Calculated properties

| compound | space group | method | mass density [g/cm3] | formation energy ΔEcp relative to the most competing phases [meV/atom] | cohesive energy Ec [eV per atom] |
|---|---|---|---|---|---|
| KBrF2 | P4/mmm, no. 123 | r²SCAN+rVV10 | 3.17 | 47 | 2.88 |